Within rev-vdW-DF2//r2SCAN+rVV10, the reaction Cl* + H* → HCl(g) (recombinative desorption) at two top atoms that surface each other across a trough (Si-Cl and Si-H) on Si(110) with H termination away from the reaction site (lateral cell area of 1.25 nm²) (remark: r2SCAN+rVV10 missed its lab check on barriers) is found to have a forward reaction barrier, E$_a$,fwd of 2.76 eV, an E$_b$,rev referenced to the adsorbed products of -0.07 eV and an overall kinetic barrier for reaction and desorption (largest cumulative climb between any state and a later one) of 3.07 eV. The reaction N-BCl2* + NH3 → N-BCl(NH2)* + HCl (co-reactant's ligand exchange; following N-H* + BCl3 → N-BCl2* + HCl; the grafted B is bonded to one NH of the surface) on β-Si3N4(0001) with 6.0 NH2 and 6.0 NH per nm² (1.50 nm² cell) was studied in r2SCAN+rVV10 (remark: this method missed its lab check on barriers), where its surface reaction barrier from the adsorbed reactant, E$_{act}$ equals 0.36 eV, its E$_{TS}$ − E(separated reactants) equals -0.56 eV, its E$_b$,rev referenced to the adsorbed products equals 0.68 eV and its overall kinetic barrier for reaction and desorption (largest cumulative climb between any state and a later one) equals 1.18 eV. Within rev-vdW-DF2//r2SCAN+rVV10, the reaction O-H* + Hf(NMe2)4 → O-Hf(NMe2)3* + HNMe2 (Hf(NMe2)4 = tetrakis(dimethylamido)hafnium) on amorphous TiO$_2$ with 4.1×10¹⁴ OH/cm² (slab cell with a surface area of 1.46 nm²) (remark: r2SCAN+rVV10 missed its lab check on barriers; one patch of a glass that a learned potential made) is found to have an E$_{TS}$ − E$_{IS}$, with the adsorbed state as initial state (IS) of 0.24 eV and an energy of the transition state with respect to the separated reactants of -1.77 eV. Within RPBE//r2SCAN+rVV10, the etch step (*O)Si(CH3)3 + HCl(g) → *OH + SiCl(CH3)3(g) (HCl breaking the last Si-O back bond) on α-cristobalite SiO$_2$(101) surface with 2.4 trimethylsiloxy groups/nm² and 2.4 OH/nm² (A = 1.63 nm² per surface cell) (remark: r2SCAN+rVV10 missed its lab check on barriers) is found to have a forward activation barrier starting from the adsorbed reactant of 1.84 eV, an E$_{TS}$ − E$_{separated}$ reactants of 1.86 eV and a reverse barrier height referenced to the adsorbed products of 2.76 eV. The reaction Si3H8(g) + H* → SiH3* + Si2H6(g) (exchange with a surface group; the two bonds swap partners) at a surface Ge atom on Ge(110):H (lateral cell area of 1.36 nm²) was studied in ωB97M-V//r2SCAN+rVV10 with a CCSD(T) cluster correction (remark: not checked against measurements; a lower path may exist), where its surface reaction barrier from the adsorbed reactant, E$_{act}$ equals 2.50 eV, its E$_{TS}$ − E(separated reactants) equals 2.07 eV, its E$_b$,rev referenced to the adsorbed products equals 2.75 eV and its overall kinetic barrier for reaction and desorption (largest cumulative climb between any state and a later one) equals 2.50 eV. Within r2SCAN+rVV10, the reaction SiH4(g) + H* → SiH3* + H2(g) (exchange with a surface group; the molecule's Si atom gives one of its own H atoms to the leaving group, and takes the surface's) at a surface Si atom on H-covered Si0.5Ge0.5(001)-2×1, strained to the lattice of Si (−2.0%) (2.36 nm² cell) (remark: not checked against measurements; one random arrangement of the alloy) is found to have a surface reaction barrier from the adsorbed reactant, E$_{act}$ of 2.38 eV, an E$_{TS}$ − E(separated reactants) of 2.18 eV, an E$_b$,rev referenced to the adsorbed products of 2.39 eV and an overall kinetic barrier for reaction and desorption (largest cumulative climb between any state and a later one) of 2.38 eV. The reaction C6H11O* + H2O → C6H12O + OH* at a full inhibitor layer of 3-hexyne (bound by hexyne + H* → C6H11*; 3.0 per nm²) on hydroxylated monoclinic ZrO$_2$ ($\bar{1}$11) surface with a bridging OH density of 4.5 nm⁻² (slab cell with a surface area of 1.33 nm²) was studied in optB88-vdW//r2SCAN+rVV10 (remark: r2SCAN+rVV10 missed its lab check on layers' densities and losses; the top comes before the co-reactant splits), where its E$_{TS}$ − E$_{IS}$, with the adsorbed state as initial state (IS) equals 1.50 eV and its energy of the transition state with respect to the separated reactants equals 0.32 eV. Within r2SCAN on r2SCAN+rVV10 geometries, the reaction Zn-O + H2O → Zn-OH + H-O of one molecule with one Zn-O bond in InGaZnO$_4$ with an amorphous structure (at the bond with the lowest-energy activated complex found) (remark: barely checked against measurements; a learned potential made the glass; probably about 0.2 eV too low, to judge by coupled cluster on molecules; the search is unsure in glasses with a metal; the molecule may have easier ways to react; the attacked bond doesn't fully break; includes the molecule's move from another atom, where it may react more easily) is found to have a reaction barrier measured from the molecule's most stable state beside the bond of 0.28 eV. Within optB88-vdW//r2SCAN+rVV10, the reaction SiMe3(OMe) → SiMe3* + OMe* (SiMe3(OMe) = methoxytrimethylsilane) on bare Ru(0001) (1.01 nm² cell) (remark: r2SCAN+rVV10 missed its lab check on barriers; from a constrained structure, not a true saddle) is found to have an E$_{TS}$ − E$_{IS}$, with the adsorbed state as initial state (IS) of 0.89 eV and an energy of the transition state with respect to the separated reactants of 0.08 eV. The ligand transfer F* + Zn(CH3)2 → CH3* + ZnF(CH3), which hands CH3 to a top Hf atom (originally bonded to 5 F and 1 O) on amorphous HfO$_2$ surface with an F coverage of 6.7 nm⁻² (A = 1.19 nm² per surface cell) was studied in RPBE//r2SCAN+rVV10 (remark: r2SCAN+rVV10 missed its lab check on barriers; a higher saddle may lie on the way; a lower path may exist; one patch of a glass that a learned potential made; the barrier may be largely the molecule's release from another site; the surface is metastable, as it has a lower form), where its forward activation barrier starting from the adsorbed reactant equals 0.94 eV, its E$_{TS}$ − E$_{separated}$ reactants equals 1.34 eV, its reverse barrier height referenced to the adsorbed products equals 0.48 eV and its overall barrier height with desorption, max(E$_j$ − E$_i$) for state j after state i equals 1.34 eV. Within rev-vdW-DF2//r2SCAN+rVV10, the reaction O-H* + Ru(EtCp)2 → O-Ru(EtCp)* + EtCpH (Ru(EtCp)2 = bis(ethylcyclopentadienyl)ruthenium) at a full inhibitor layer of (dimethylamino)trimethylsilane (bound by SiMe3(NMe2) + H* → SiC3H9* + C2H7N; 3.9 per nm²) on amorphous Ta$_2$O$_5$ with 4.7×10¹⁴ OH/cm² (slab cell with a surface area of 1.27 nm²) (remark: not checked against measurements; crowded by its periodic images; from a constrained structure, not a true saddle; one patch of a glass that a learned potential made; the slab has a lower form) is found to have an E$_{TS}$ − E$_{IS}$, with the adsorbed state as initial state (IS) of 6.88 eV. Within RPBE//r2SCAN+rVV10, the reaction Hf(NMe2)4 → C8H23HfN4* + H* (by C-H scission, on the surface's metal atoms; Hf(NMe2)4 = tetrakis(dimethylamido)hafnium) on clean (100) surface of TiN (slab cell with a surface area of 1.16 nm²) (remark: r2SCAN+rVV10 missed its lab check on barriers; crowded by its periodic images) is found to have an E$_{TS}$ − E$_{IS}$, with the adsorbed state as initial state (IS) of 1.19 eV and an energy of the transition state with respect to the separated reactants of 1.87 eV. The reaction N-H* + Si(nPr)(OMe)3 → N-Si(nPr)(OMe)2* + MeOH (Si(nPr)(OMe)3 = trimethoxy(propyl)silane) on AlN(0001) with θ(NH$_2$) = 0.75 and θ(NH$_3$) = 0.25 per top-layer Al atom (slab cell with a surface area of 1.00 nm²) was studied in r2SCAN+rVV10 (remark: this method missed its lab check on barriers; a higher saddle may lie on the way; the polar slab has an unscreened field), where its E$_{TS}$ − E$_{IS}$, with the adsorbed state as initial state (IS) equals 1.64 eV and its energy of the transition state with respect to the separated reactants equals 0.82 eV. Within r2SCAN+rVV10, the reaction CH3* → CH2* + H* (decomposition of an adsorbed fragment; the group's H moves to a surface C atom that is two bonds from its site) at two neighbouring top atoms (C-CH3 and bare C) on otherwise H-covered 4H-SiC(000-1) (0.98 nm² cell) (remark: this method missed its lab check on barriers) is found to have a forward reaction barrier, E$_a$,fwd of 1.34 eV and a reverse barrier of 1.52 eV. The reaction Si-H + CH3OH → Si-OCH3 + H2 of one molecule with one Si-H bond in hydrogenated amorphous silicon carbon nitride (SiCN:H) with 39 at.% H (model composition Si$_{36}$N$_{22}$C$_{28}$H$_{54}$) (at the bond with the lowest-energy activated complex found) was studied in rev-vdW-DF2 on r2SCAN+rVV10 geometries (remark: barely checked against measurements; the glass is a bond-switching model; probably about 0.2 eV too low, to judge by coupled cluster on molecules), where its reaction barrier measured from the molecule's most stable state beside the bond equals 1.45 eV. The etch step *AuBr + *Br → AuBr2(g) (the Au is an adatom, and takes Br from the terrace) on Au(111) with a terrace Br coverage of 3.4 nm⁻² (A = 1.16 nm² per surface cell) was studied in RPBE//r2SCAN+rVV10 (remark: not checked against measurements), where its ΔE‡ equals 0.02 eV and its reverse barrier height referenced to the adsorbed products equals 0.66 eV. The reaction P (adatom) + As (top layer) → P (top layer) + As (adatom) (an adatom's exchange into the top layer) on clean GaAs(110) (1.35 nm² cell) was studied in RPBE//r2SCAN+rVV10 (remark: not checked against measurements; a lower path may exist), where its forward reaction barrier, E$_a$,fwd equals 0.67 eV and its reverse barrier equals 0.87 eV. The reaction RuCpEt(CO)2 → C9H9O2Ru* + H* (by C-H scission; RuCpEt(CO)2 = dicarbonyl(cyclopentadienyl)(ethyl)ruthenium) on clean C54-TiSi$_2$(001) (slab cell with a surface area of 1.57 nm²) was studied in r2SCAN+rVV10 (remark: this method missed its lab check on barriers; includes a rearrangement of the surface; the adsorbed molecule has a nearly broken bond; the slab has a lower form), where its E$_{TS}$ − E$_{IS}$, with the adsorbed state as initial state (IS) equals 0.85 eV.